First-principles data

Crystal & Method & Remark & Standard deviation over samples of the long-range migration barrier from the deepest site (charge +2) [eV] \\
\hline
an O vacancy in amorphous In-Ga-Zn oxide (In:Ga:Zn = 10:1:1) & HSE06 (relaxed in HSE06) & a learned potential made the glass; not checked against measurements & 0.23 \\